Compound	Space group	System	Functional	Remark	Result
amorphous oxide with a metal composition of In:Ga:Zn = 1:3:6	-	O atom (bonded to 1 Ga and 3 Zn; 3.11 Å from the defect) at interstitial H (charge -1; as H on metal; nearest metals Zn at 1.6 Å, Zn at 1.7 Å, Ga at 2.3 Å, Zn at 2.9 Å and Zn at 3.0 Å)	r²SCAN	not checked against measurements; a learned potential made the glass; usually not the lowest form at this charge; without the cell's charged background, about 0.2 eV higher per unit of positive charge; with the core hole its sign may differ	initial-state contribution to the O 1s binding energy shift from the average over O atoms in the defect-free film 0.30 eV; O 1s binding energy shift in the initial-state approximation, relative to the same atom without the defect 0.05 eV
aqueous conversion of [Zn(C2H4O7P2)(H2O)3]²⁻ (distorted trigonal bipyramidal, singlet, ligand bound by 2 phosphoryl O, protonated at alcohol O) to [Zn(C2H5O7P2)(OH)(H2O)]²⁻ (tetrahedral, singlet, ligand bound by 2 phosphoryl O, protonated at alcohol O and phosphoryl O)	-	balanced by liquid water; ligand, in any protonation state: 1-hydroxyethane-1,1-diphosphonate	LC-ωPBE-D3(BJ)/SMD//B3LYP-D4 with no outer waters	not checked against measurements	change in standard Gibbs free energy at 25 °C -22.3 kJ mol⁻¹
a-SiO2 with a surface OH coverage of 4.1 per nm²	-	reaction O-H* + Hf(OiPr)4 → O-Hf(OiPr)3* + iPrOH (Hf(OiPr)4 = tetraisopropoxohafnium) at a full inhibitor layer of (dimethylamino)trimethylsilane (bound by SiMe3(NMe2) + H* → SiC3H9* + C2H7N; 2.8 per nm²), 1.45 nm² cell, gas at 10 Pa	transition-state theory on HSE06-D3(BJ)//r2SCAN+rVV10	not checked against measurements; one patch of a glass that a learned potential made; the slab has a lower form; with estimated vibrations	log10 of the net turnover frequency in s⁻¹ at 150 °C, neglecting competing reactions -12.9; log10 of the net turnover frequency in s⁻¹ at 250 °C, neglecting competing reactions -11.7; log10 of the net turnover frequency in s⁻¹ at 350 °C, neglecting competing reactions -10.9
amorphous In-Ga-Zn oxide (In:Ga:Zn = 3:1:1)	-	In atom (bonded to 5 O; 3.86 Å from the defect) at an O vacancy (charge 0; the missing O was bonded to 2 In and 2 Zn; nearest metals In at 1.8 Å, Zn at 2.0 Å, Zn at 2.1 Å, In at 2.4 Å and Zn at 3.2 Å)	r²SCAN	not checked against measurements; a learned potential made the glass; with the core hole its sign may differ	initial-state contribution to the In 1s binding energy shift from the average over In atoms in the defect-free film -0.07 eV; In 1s binding energy shift in the initial-state approximation, relative to the same atom without the defect -0.15 eV
loss of one Cl atom from adsorbed SiClF3 to the surface, forming SiF3* and Cl*, on Si-terminated WSi2(112) in the tetragonal phase	-	-	harmonic transition-state theory on optB88-vdW//rev-vdW-DF2	the same calculation in rev-vdW-DF2 missed its lab check on barriers	log10 kf(200 °C) in s⁻¹ 6.8; log10 kf(300 °C) in s⁻¹ 7.7; log10 kf(400 °C) in s⁻¹ 8.3; base-10 logarithm of the per-site reverse rate constant in s⁻¹ at 300 °C and unit coverages -3.3; log₁₀ of the surface reaction probability per collision from the gas phase at 300 °C -5.2
gas-phase reaction GeF2Cl2 → GeFCl2 + F	-	-	PBE0-D3(BJ)	-	initial-state Ge-F bond length for the ligand that is lost 1.700 Å; total Wiberg-Mayer bond order to the leaving ligand 0.68; relaxed bond stiffness (inverse compliance) of the bond being cleaved 498 N/m; Bader charge of the leaving ligand in the reactant -0.69 e; De to unrelaxed fragments 500 kJ mol⁻¹
aqueous-phase reaction between HCl and Ge(OH)3(OSiH3) forming SiH3(OH) and GeCl(OH)3	-	undissociated molecules at 1 mol/L in pure water, no explicit solvent	DLPNO-CCSD(T)/CBS//B3LYP-D4 plus ωB97M-V/SMD solvation	checked against only a few measurements	ΔG_rxn at 25 °C -23.5 kJ mol⁻¹
adsorbed cyclo-CH2CH2CH2CH2CHCH on the (211) surface of iridium	-	-	rev-vdW-DF2	this method missed its lab check	binding energy to the surface (negative if bound) -2.09 eV; ΔEf [CH4(g)/H2(g) reference] 3.14 eV
V3B2	P4/mbm, no. 127	-	RPBE + Boltzmann transport	the same calculation in r2SCAN missed its lab check	electrical resistivity due to phonon scattering at 673 K, current along a 36.3 micro-ohm cm; electron-phonon resistivity at 673 K along [001] 21.4 micro-ohm cm; ρph,avg at 673 K (average over directions) 29.4 micro-ohm cm
indium- and yttrium-codoped wurtzite AlN, with 16.7% and 16.7% of cation sites occupied, respectively	-	stress-free, one quasi-random Al32In8Y8N48 cell, single domain	HSE	not checked against measurements	elastic modulus C11 289 GPa; elastic modulus C12 131 GPa; elastic modulus C13 114 GPa; elastic modulus C33 275 GPa; elastic modulus C44 84 GPa
gaseous H2CN⁻	-	singlet, anion of: methaniminyl radical	ωB97X-D3(BJ)	-	vibrational zero-point energy 0.635 eV
one Mg atom on free-standing pristine monolayer GaSe	-	at the transition state for passing through	r2SCAN+rVV10	-	E_def(sheet) 1.33 eV
amorphous InGaZnO4 (cooled at 270 K/ps)	-	O atom (bonded to 1 In and 2 Ga; 3.79 Å from the defect) at interstitial H (charge +1; as a hydroxyl; nearest metals Zn at 2.2 Å, Ga at 2.4 Å, Zn at 2.6 Å, Zn at 2.7 Å and In at 2.7 Å)	r²SCAN	not checked against measurements; a learned potential made the glass; without the cell's charged background, about 0.2 eV higher per unit of positive charge; with the core hole its sign may differ	initial-state contribution to the O 1s binding energy shift from the average over O atoms in the defect-free film -0.34 eV; O 1s binding energy shift in the initial-state approximation, relative to the same atom without the defect 0.04 eV
adsorbate-free monoclinic HfO2(-111)	-	gain peak (mostly the C-H stretch of CH3 bonded to N; the lower in wavenumber of 2 such) in the infrared difference spectrum (after less before, reacting groups only, field normal to the surface, 20 cm-1 line width) of the step SiMe3(NMe2) → SiMe3* + NMe2*, 1.3 nm² cell	r2SCAN+rVV10	such values missed their lab check in r2SCAN+rVV10; the product may have lower forms	ν̃_harm 2784 cm⁻¹
F⁻-induced scission of the Ge-H bond of GeH(GeH3)2-H (a Ge model cluster) in water	-	3 further explicit waters, etchant at 1 mol/L, direct path with no adduct	ωB97M-V/SMD//B3LYP-D4	this method missed its lab check; the change with temperature is unreliable; ωB97M-V's barriers for Ge and SiGe are far above those from measured etch rates	effective activation Gibbs energy at 80 °C (maximum rise above the lowest preceding minimum, reactants included) 186.0 kJ mol⁻¹; log10 k (Eyring, per bond, k in s⁻¹, 80 °C, 1 M etchant) -14.7
clean (010)-oriented NiSi surface (Pnma convention, b shorter than a and c)	-	W atom (in F5W; bonded to 5 F, and to Si of the surface) of reacted WF6 (split into F5W (on Si) and F (on Si)), coverage 0.89 per nm²	r2SCAN+rVV10	the thin slab distorts; the surface is metastable, as it has a lower form; other products may be lower	length of the shortest tungsten–fluorine bond 1.85 Å; longest W–F bond 2.18 Å; interatomic distance of the W-Si bond (adsorbate to substrate) 2.52 Å; height relative to the topmost heavy atom of the surface before adsorption 2.0 Å